otherwise H-covered 3C-SiC(001)-2×1, reaction SiHCl3(g) → SiHCl2* + Cl* (dissociative adsorption) at the two atoms of one dimer (bare Si and bare Si), 1.52 nm² cell; r²SCAN+rVV10; bond distance of the new Si-Si bond in the product state: 2.40 Å; interatomic distance of the newly created Cl-Si bond in the reaction product: 2.06 Å